Bi₂PbTlCs in I4̄m2, tetragonal was studied in HSE06 hybrid DFT, where its calculated band gap in the presence of spin-orbit coupling equals 0.00 eV. Within r2SCAN meta-GGA, Sn₂Pd₆S in P6̄2m, hexagonal is found to have a calculated band gap in the presence of spin-orbit coupling of 0.00 eV. In₂TeSe in P4mm, tetragonal was studied in HSE06 hybrid DFT, where its calculated band gap in the presence of spin-orbit coupling equals 0.00 eV. ZnPtCa in Cmcm, orthorhombic was studied in r2SCAN meta-GGA, where its calculated band gap in the presence of spin-orbit coupling equals 0.00 eV. Within r2SCAN meta-GGA, Pd₉Sc₂Sb in P4/mmm, tetragonal is found to have a calculated band gap in the presence of spin-orbit coupling of 0.00 eV. Within r2SCAN meta-GGA, Sn₂RuLa₅ in Pbam, orthorhombic is found to have a calculated band gap in the presence of spin-orbit coupling of 0.00 eV. Within HSE06 hybrid DFT, AgTeSe₃ in C2/m, monoclinic is found to have a calculated band gap in the presence of spin-orbit coupling of 0.00 eV. ScBa₃Te₅ in P6₃/mcm, hexagonal was studied in HSE06 hybrid DFT, where its calculated band gap in the presence of spin-orbit coupling equals 0.00 eV. GaZn₂Au₂Ca in P3̄m1, trigonal was studied in r2SCAN meta-GGA, where its calculated band gap in the presence of spin-orbit coupling equals 0.00 eV. TaHfN in P4/nmm, tetragonal was studied in HSE06 hybrid DFT, where its calculated band gap in the presence of spin-orbit coupling equals 0.00 eV. Within r2SCAN meta-GGA, Y3IrSi3 in C2/m is found to have a calculated band gap in the presence of spin-orbit coupling of 0.00 eV. Within r2SCAN meta-GGA, Ca2C2I in P-1 is found to have a calculated band gap in the presence of spin-orbit coupling of 0.00 eV.